* Si2GeO6 in C222: HSEsol (remark: doubtful: it includes the strain energy of another functional's geometry) E_mix (ref. SiO2 and GeO2, both P6222) 2.796 meV per atom